Simulation summary

compound & symmetry & system & functional & remark & formation energy [eV atom⁻¹] \\
\hline
ZrWSi & #69 & - & r2SCAN+SOC & - & -0.44 \\
ScZrIn & #107 & - & hybrid DFT (HSE06) & - & -0.36 \\
RbYIn2F6 & #146 & - & TM & doubtful: it includes the strain energy of another functional's geometry & -2.84 \\
CuAgGa2Br8 & #5 & - & DFT (PBEsol) & - & -0.79 \\
SrN3I & #11 & - & hybrid DFT (HSE06) & doubtful: it includes the strain energy of another functional's geometry & -0.59 \\
Na4SeS & #123 & 1/1 superlattice & DFT (PBEsol) & - & -1.05 \\
HfWTiN3 & #164 & - & MS-PBEl & - & -0.97 \\
InScSeTe2 & #166 & - & optB88-vdW & doubtful: it includes the strain energy of another functional's geometry & -0.84 \\
MgCdZn3Te5 & R3m & - & DFT (PBEsol) & - & -0.46 \\
Cu2In2STe3 & #5 & - & hybrid DFT (HSE06) & - & -0.46 \\
CsScTe2 & #15 & - & DFT (PBEsol) & - & -1.13 \\
Sc2O2BrI & #99 & - & rev-vdW-DF2 & - & -2.90 \\